TiSn2 in No. 70, on the lattice of MoSn2; r2SCAN; density of states within about 0.4 eV of the Fermi level: 0.667 states/eV per atom; shear modulus (Hill average): 44.10 GPa; Young's modulus (Hill average): 116.0 GPa; Poisson's ratio (Hill average): 0.315; longitudinal speed of sound in a polycrystal: 4.642 km/s; transverse speed of sound in a polycrystal: 2.413 km/s
Pb2STe in No. 166; HSEsol; theoretical smallest direct gap: 0.967 eV
Nb2Co3Al in Cmmm; r2SCAN; density of states within about 0.2 eV of the Fermi level: 0.936 states/eV per atom
PtHgF6 in No. 148, +0.8% uniaxial strain along [0001]; PBEsol; theoretical smallest direct gap: 1.746 eV